Computed values

Compound & Symmetry & System & Method & Shear modulus [GPa] & Young modulus [GPa] \\
\hline
Al$_{3}$Sn$_{2}$F$_{17}$ & C2/c & - & r2SCAN & 44 & 101 \\
Mn3PdC & Pm-3m & - & r2SCAN & 80.1 & 200 \\
Cs$_{5}$Ge$_{2}$TeS$_{6}$ & P$\bar{1}$ & - & r2SCAN & 6 & 15 \\
Mn2VGa & Fm-3m & - & r2SCAN & 67 & 166 \\
RbSiB$_{3}$ & R$\bar{3}$m & - & r2SCAN & 79.8 & 181 \\
La$_{4}$Y$_{2}$O$_{9}$ & C2/m & - & r2SCAN & 51 & 136 \\
PbMg2O4 & Fd-3m & - & r2SCAN & 55 & 146 \\
VSCl & P21/m & - & r²SCAN+rVV10 & 27 & 64 \\
Sc3Ni5Cu7Cd3 & P63mc & - & r²SCAN+rVV10 & 64 & 166 \\
Zr$_{2}$Mn$_{3}$Si & P6$_{3}$/mmc & - & r2SCAN & 84 & 190 \\
Fe$_{4}$In$_{2}$O$_{9}$ & P$\bar{3}$c1 & - & r2SCAN & 71 & 189 \\
C$_4$Mn$_4$Y & I4/m & - & r2SCAN & 88 & 223 \\
FeAlO3 & R3c & - & r2SCAN & 119 & 305 \\
AlMo$_{2}$(BO$_{3}$)$_{3}$ & P$\bar{3}$c1 & - & r²SCAN+U & 103 & 265 \\
PbSn$_{6}$GeS$_{8}$ & R3 & spin polarization neglected & r²SCAN+rVV10 & 7.6 & 20.7 \\
hexagonal Mn$_{5}$Ge$_{3}$ & - & - & PBEsol & 24 & 68 \\
CoNi$_{3}$Si$_{2}$ & Pmn2$_{1}$ & - & r2SCAN & 94 & 247 \\
In$_{2}$AlAsSe$_{3}$ & Cm & - & r²SCAN+rVV10 & 21 & 52 \\
Li2TlBi & R-3m & - & r²SCAN+rVV10 & 22 & 53 \\
Ni$_{8}$Ga$_{7}$Ge & R3 & - & r2SCAN & 78 & 203 \\
Ta15CrC16 & Im-3m & - & r2SCAN & 222 & 545 \\
MgV$_{3}$O$_{4}$ & Pm$\bar{3}$m & - & r²SCAN+U & 106 & 266 \\
La$_{2}$GdO$_{4}$ & P$\bar{3}$m1 & - & r2SCAN & 37 & 99 \\
MoMnCo$_{2}$B$_{2}$ & P2$_{1}$/m & - & r2SCAN & 151 & 377 \\
MgZn$_{2}$GaN$_{3}$ & R3m & - & r2SCAN & 77 & 197 \\
TiCo$_{2}$Be & Fm$\bar{3}$m & - & PBEsol & 113 & 288 \\
LiMn2Ge & Fm-3m & - & r2SCAN & 38 & 95 \\
K$_{2}$Nb$_{3}$SbO$_{11}$ & P1 & - & r2SCAN & 63 & 168 \\
NiPd$_{6}$Sn & Fm$\bar{3}$m & - & PBEsol & 52 & 144 \\
LiTlGe$_{7}$ & P$\bar{4}$3m & - & r2SCAN & 36 & 88 \\
MnPdPt & I4/mmm & - & r2SCAN & 73 & 193 \\
CuSe & P2$_{1}$/c & - & r²SCAN+rVV10 & 13 & 35 \\